r²SCAN with semicore states predicts that a Zn atom (bonded to 4 O at 1.93 to 2.03 Å) in amorphous InGaZnO4 (cooled at 3 K/ps) (defect-free, quenched sample 2) (remark: such values missed their lab check; a learned potential made the glass) has a quadrupole coupling C_Q of ⁶⁷Zn of 15.1 MHz.
LAK on r²SCAN geometries gives a Zn atom (bonded to 4 O; 3.93 Å from the defect) at an O vacancy (charge +2; the missing O was bonded to 1 In and 3 Zn; nearest metals In at 2.1 Å, Zn at 2.3 Å, Zn at 2.7 Å, Zn at 3.1 Å and Zn at 3.2 Å) in amorphous indium-zinc oxide (1:3 In:Zn) (remark: such values missed their lab check; a learned potential made the glass) a quadrupole coupling C_Q of ⁶⁷Zn of 14.1 MHz.
DFT (r2SCAN) predicts that a Zn atom (bonded to 5 O at 1.93 to 2.49 Å) in a-InGaZnO (In:Ga:Zn = 1:1:2) (defect-free, quenched sample 5) (remark: such values missed their lab check; a learned potential made the glass) has a quadrupole coupling C_Q of ⁶⁷Zn of 19.6 MHz and a field-gradient asymmetry η of 0.76.
HSE06 on r²SCAN geometries gives a Zn atom (bonded to 5 O at 1.92 to 2.38 Å) in a-InGaZnO (In:Ga:Zn = 1:1:4) (defect-free, quenched sample 2) (remark: such values missed their lab check; a learned potential made the glass) a quadrupole coupling C_Q of ⁶⁷Zn of -16.7 MHz.
DFT (r2SCAN) gives a Zn atom (bonded to 4 O; 2.35 Å from the defect) at interstitial H (charge -1; as a hydroxyl; nearest metals Zn at 2.4 Å, Zn at 2.4 Å, Zn at 2.6 Å, Zn at 2.7 Å and In at 2.7 Å) in amorphous In-Ga-Zn oxide (In:Ga:Zn = 1:3:6) (remark: such values missed their lab check; a learned potential made the glass; it may ionize in a larger cell; metals trap two of the electrons, and in HSE06 such forms are almost never as stable as charge +1) a quadrupole coupling C_Q of ⁶⁷Zn of 10.3 MHz and a field-gradient asymmetry η of 0.78.
HSE06 on r²SCAN geometries gives a Zn atom (bonded to 4 O at 1.93 to 2.09 Å) in amorphous In-Ga-Zn oxide (In:Ga:Zn = 5:1:6) (defect-free, quenched sample 3) (remark: such values missed their lab check; a learned potential made the glass) a quadrupole coupling C_Q of ⁶⁷Zn of -18.2 MHz.